We ran rev-vdW-DF2 on the (100) surface of TiSi (Pnma) (outer planes as cut: Si/Si/Ti/Ti at depths of 0.0/0.6/1.4/2.4 Å, axes: 6.5 × 3.6 × 5.0 Å) (remark: not checked against measurements) and found that its E_vac − EF is 5.1 eV. We ran rev-vdW-DF2//r2SCAN+rVV10 on 2,2,6,6-tetramethyl-3,5-heptanedione (enol) adsorbed on amorphous SiO2 with 4.1 OH per nm² (1.45 nm² cell) (remark: not checked against measurements; one patch of a glass that a learned potential made; the slab has a lower form) and found that its energy change on adsorption of the intact molecule (negative if bound) is -1.15 eV.